DFT results

calcium peroxide in C2/c, Hᵢ, chemical potential limit: equilibrium with host decomposition phases
functional: r2SCAN with HSE06 band edges
remark: further charges may be stable
formation energy with Fermi level at valence band top (charge +1): 1.22 eV
formation energy with Fermi level at valence band top (charge 0): 1.08 eV
formation energy with Fermi level at valence band top (charge -1): 2.67 eV

hexagonal La2O3 in P-3m1, Co on La's site
functional: r2SCAN with HSE06 band edges
unpaired electrons (charge +4): 0.00
unpaired electrons (charge +3): 1
unpaired electrons (charge +2): 0.00
unpaired electrons (charge +1): 5
unpaired electrons (charge 0): 4
unpaired electrons (charge -1): 3

HfO2 in Pca21, Mg on Hf's site
functional: r2SCAN
metastable transition level above valence band (-1/-2): 0.41 eV

Bi3RhO7 in C2221, (110) surface, ending in 2 Bi over 2 O
functional: r2SCAN
outer atoms move out from slab middle (Bi): -0.21 Å